Computed values

NaSnI3 (space group R3c) | r2SCAN+rVV10 | mean atomic volume: 39.0 Å³/atom
2H-YCuO2 (space group P63/mmc), temperature: 300, grain: 20 | Boltzmann equation in r2SCAN | mean κ_lat at T = 300 K obtained by solving the phonon Boltzmann equation with r2SCAN force constants: 21.74 W/mK | minimum principal component of κ_ph(300 K) from the BTE at the r²SCAN level: 19.45 W/mK | ratio of maximum to minimum directional lattice thermal conductivity at 300 K from the Boltzmann transport equation with the r2SCAN functional: 1.35 | r2SCAN Boltzmann-equation mean phonon linewidth relative to frequency at 300 K: 1.7 % | wave-like tunneling fraction of the lattice thermal conductivity at 300 K from the Boltzmann transport equation with r2SCAN: 1 % | lattice contribution to the thermal conductivity κ_lat (300 K, 20 nm grains, r2SCAN): 4.9 W/mK
ThIrSb (space group F-43m) | r²SCAN (remark: without LO-TO splitting) | highest Γ-point phonon frequency: 151 cm⁻¹
Ru2BeAl (space group Fm-3m) | GGA-PBEsol | logarithmic average phonon frequency ω_log: 8.9 meV | λ_L (clean limit): 33 nm | ξ_0 (clean limit): 44 nm | superconducting gap variation over the Fermi surface: 40 % | λ_ep⟨(ħω)²⟩: 286 meV²
Al2BC (space group R-3m) | PBEsol, fully quasi-harmonic | average linear CTE at 300 K from full quasi-harmonic PBEsol calculations: 14.2 10⁻⁶/K
CuSe2 (space group Pa-3) | r²SCAN | ΔH_f: -0.13 eV atom⁻¹; vs experimental value: CuSe2 (phase not stated): formation enthalpy = -41.2 kJ/mol, or -0.14234 eV/atom (298 K)
LaYSn6 (space group Fm-3m) | r2SCAN with the coupling to phonons | electronic specific heat coefficient γ calculated with r2SCAN: 22.93 mJ/(mol K²)
AlBr3 (space group Imm2) | r2SCAN+rVV10 | frequency of the highest optical mode at q = 0 neglecting LO–TO splitting: 474 cm⁻¹ | dominant Raman peak position (120–400 cm⁻¹ window): 203 cm⁻¹ | Raman scattering efficiency of the strongest peak in the 120–400 cm⁻¹ range: 248.8 10⁻⁹ per cm and steradian | total Raman scattering efficiency in the 120–400 cm⁻¹ range (excluding LO modes): 250.8 10⁻⁹ per cm and steradian | area of the most intense Raman band in the 120–400 cm⁻¹ range as a percentage of the full-spectrum area: 50 %
LaSi (space group Cmcm) | r²SCAN (remark: the magnetic order is undecided) | magnetization M: 0.07 μB/atom
Y6TeO12 (space group R-3) | r2SCAN, of the electrons alone, at long wavelengths | index of refraction: 1.965 | birefringence δ: 0.028
Ti8CO4 (space group P-4m2) | r2SCAN+rVV10 | ΔH_f: -1.93 eV atom⁻¹
CsWF7 (space group R3) | r²SCAN | magnetization M: 0.00 μB/atom
CsBaI3 (space group P4/nmm) | r²SCAN | optical permittivity ε_opt: 3.48
KClF2 (space group R-3m) | HSE | calculated minimum direct band gap: 5.38 eV | calculated density: 1.98 g/cm3
TaTe4 (space group P4/mcc) | r²SCAN | rms electron velocity at the Fermi level: 4.58 10⁵ m/s | largest minus smallest plasma energy calculated with r2SCAN: 1.01 eV
Ac2O2Te (space group I4/mmm) | r2SCAN+rVV10 | hole effective mass in the heaviest direction: 2.76 m_0 | vertical energy spacing from the valence band edge to the next band below: 0.83 eV | smallest splitting between the lowest and next conduction bands near the conduction band minimum: 0.40 eV | closest approach in energy of the top valence band to the next lower band around the VBM: 0.00 eV | magnitude of the exchange splitting of the conduction band edge: 0.00 eV | splitting between the spin-up and spin-down valence band maxima: 0.00 eV